CsK₂SbO₄ (space group I4̄) | PBEsol+D3 | electron effective mass: 0.46 m_e
Cu₂Ir intermetallic (space group Cmcm) | PBEsol | resistivity at 300 K: 16.0 μΩ cm
Sc₂AuIn intermetallic (space group P4/mmm) | PBEsol (remark: doubtful) | mean Fermi velocity: 3.178 10⁵ m/s
CuRbCs₄O₂Te (space group P4/mmm) | r2SCAN | volume: 36.8 Å³/atom